Relaxed structures from a DFT study of the aqueous cleavage of the Si-N bond of SiF3-NHSiH3 (a cluster model of silicon nitride) by HF2⁻; 2 further explicit waters

They can include metastable forms and fragments. Learned potentials proposed many of the starting structures.

The reactants' complex (5 F, 9 H, 1 N, 2 O and 2 Si atoms, charge -1, singlet), relaxed in B3LYP-D4 in a continuum of water:
19
pbc="F F F"
F 2.053 -1.624 0.579
Si 1.543 -0.422 1.498
F 0.865 -1.123 2.758
F 2.895 0.246 2.021
N 0.551 0.698 0.778
Si 0.928 2.129 -0.145
F -2.372 0.436 -1.593
F -2.227 0.179 0.682
O -0.393 -1.362 -2.156
O -1.138 -2.343 0.426
H -2.331 0.332 -0.51
H 0.561 1.955 -1.571
H 2.386 2.362 -0.034
H 0.18 3.289 0.396
H 0.452 -0.894 -2.073
H -1.075 -0.662 -2.047
H -0.463 0.474 0.81
H -1.623 -1.522 0.649
H -0.79 -2.146 -0.469

The products' complex (5 F, 9 H, 1 N, 2 O and 2 Si atoms, charge -1, singlet), relaxed in B3LYP-D4 in a continuum of water:
19
pbc="F F F"
F -0.485 -2.871 1.652
Si -0.426 -2.035 0.164
F -0.014 -3.481 -0.649
F -2.091 -2.341 -0.066
N 0.224 1.429 -0.802
Si -1.179 2.154 0.101
F 1.275 -1.746 0.461
F -0.795 -0.566 0.969
O 2.363 0.657 0.909
O -0.336 -1.12 -1.348
H 1.987 -0.252 0.839
H -1.242 3.561 -0.353
H -2.399 1.431 -0.296
H -0.884 2.092 1.541
H 0.012 0.416 -1.104
H 2.214 0.92 1.83
H 0.487 1.964 -1.638
H 0.214 -1.557 -2.011
H 1.074 1.345 -0.198

An intermediate (5 F, 9 H, 1 N, 2 O and 2 Si atoms, charge -1, singlet), relaxed in B3LYP-D4 in a continuum of water:
19
pbc="F F F"
F -1.845 -1.341 -1.622
Si -0.522 -0.387 -1.779
F 0.921 -1.157 -1.816
F -0.627 -0.456 -3.446
N -0.354 -0.489 0.188
Si -0.691 -2.064 0.992
F 1.032 2.79 1.594
F -0.976 2.356 0.579
O 2.28 0.491 0.911
O -0.645 1.242 -1.753
H 0.068 2.598 1.12
H -0.012 -2.053 2.306
H -0.149 -3.14 0.14
H -2.152 -2.184 1.163
H -0.742 1.71 -0.883
H 1.931 1.376 1.165
H -0.942 0.246 0.608
H 0.618 -0.187 0.419
H 2.807 0.651 0.113

An intermediate (5 F, 9 H, 1 N, 2 O and 2 Si atoms, charge -1, singlet), relaxed in B3LYP-D4 in a continuum of water:
19
pbc="F F F"
F 0.911 -2.954 -0.655
Si 0.148 -1.501 -0.271
F -0.905 -2.27 0.817
F 1.17 -0.607 -1.272
N -0.782 0.186 0.165
Si -2.196 0.652 -0.84
F 2.754 0.631 1.31
F -0.967 -1.71 -1.541
O 1.129 2.464 0.177
O 1.283 -1.189 1.078
H -1.068 0.13 1.15
H -2.7 1.935 -0.291
H -1.745 0.862 -2.228
H -3.248 -0.373 -0.718
H 1.432 2.637 -0.727
H -0.093 0.963 0.139
H 1.819 1.88 0.567
H 0.986 -1.518 1.939
H 2.07 -0.22 1.201

An intermediate (5 F, 9 H, 1 N, 2 O and 2 Si atoms, charge -1, singlet), relaxed in B3LYP-D4 in a continuum of water:
19
pbc="F F F"
F 1.625 -2.604 0.798
Si 1.173 -1.105 0.201
F 2.003 -0.297 1.435
F 2.496 -0.971 -0.825
N 0.538 0.637 -0.422
Si 1.306 2.119 0.265
F -2.087 0.231 0.562
F 0.236 -1.802 -1.018
O -3.079 -0.679 -1.722
O -0.311 -1.149 1.324
H -0.487 0.695 -0.277
H 2.766 2.038 0.083
H 0.897 2.239 1.675
H 0.767 3.26 -0.512
H -3.964 -0.299 -1.818
H -2.744 -0.325 -0.861
H 0.65 0.63 -1.443
H -0.605 -2.05 1.531
H -1.179 -0.568 1.023

An intermediate (5 F, 9 H, 1 N, 2 O and 2 Si atoms, charge -1, singlet), relaxed in B3LYP-D4 in a continuum of water:
19
pbc="F F F"
F -1.025 2.524 -0.003
Si -0.936 1.049 -0.845
F -1.557 1.772 -2.177
F -2.066 0.412 0.157
N 0.756 0.937 -0.509
Si 1.763 2.221 0.103
F -2.482 -3.843 0.445
F -0.908 -0.441 -1.707
O -0.442 -2.697 -0.232
O 0.754 -1.118 1.655
H 1.253 0.208 -1.022
H 3.163 1.729 0.028
H 1.67 3.474 -0.687
H 1.451 2.534 1.518
H -0.651 -1.968 -0.855
H -1.644 -3.355 0.171
H -0.017 -2.232 0.534
H 0.758 -0.346 1.048
H 0.16 -0.861 2.378

An intermediate (5 F, 9 H, 1 N, 2 O and 2 Si atoms, charge -1, singlet), relaxed in B3LYP-D4 in a continuum of water:
19
pbc="F F F"
F 1.128 -2.515 1.882
Si 0.808 -0.924 1.728
F -0.525 -1.09 2.755
F 1.475 0.125 2.784
N -0.292 -0.341 0.425
Si -2.035 -0.779 0.425
F 2.126 -0.737 0.705
F -0.171 2.134 0.405
O 0.983 2.246 -1.928
O 0.738 -0.468 -2.295
H -0.243 0.814 0.45
H -2.737 0.039 1.431
H -2.521 -0.446 -0.933
H -2.193 -2.225 0.678
H 0.119 -0.527 -0.515
H 0.573 2.274 -1.019
H 1.905 2.515 -1.801
H 0.013 -0.61 -2.922
H 0.852 0.515 -2.256

An intermediate (5 F, 9 H, 1 N, 2 O and 2 Si atoms, charge -1, singlet), relaxed in B3LYP-D4 in a continuum of water:
19
pbc="F F F"
F -2.259 1.542 -0.98
Si -1.186 0.771 0.081
F -0.132 -0.055 1.214
F -2.223 1.027 1.332
N 0.084 1.881 -0.253
Si 1.672 1.938 0.426
F -0.173 -3.137 -0.365
F -2.777 -1.075 -2.763
O 1.426 -2.215 1.205
O -1.441 -0.673 -0.752
H 0.545 -2.817 0.276
H 2.469 0.713 0.155
H 2.373 3.088 -0.204
H 1.675 2.152 1.897
H 0.995 -1.334 1.299
H 2.294 -2.041 0.806
H -0.133 2.607 -0.934
H -0.967 -1.487 -0.494
H -2.241 -0.885 -1.945

An intermediate (5 F, 9 H, 1 N, 2 O and 2 Si atoms, charge -1, singlet), relaxed in B3LYP-D4 in a continuum of water:
19
pbc="F F F"
F 1.727 -0.154 0.084
Si 0.508 0.059 1.254
F -0.791 0.133 2.333
F 1.338 -0.9 2.295
N 0.724 1.758 1.234
Si 1.865 2.674 0.309
F -2.9 -2.309 -1.866
F -2.868 -1.442 0.295
O -0.228 -1.684 -2.206
O -0.538 -0.805 0.182
H -2.923 -1.931 -0.897
H 1.665 4.103 0.668
H 1.67 2.537 -1.157
H 3.276 2.317 0.609
H -0.268 -1.128 -0.748
H 0.338 -2.468 -2.288
H 0.106 2.297 1.839
H -1.551 -1.038 0.336
H -1.149 -2.018 -2.276
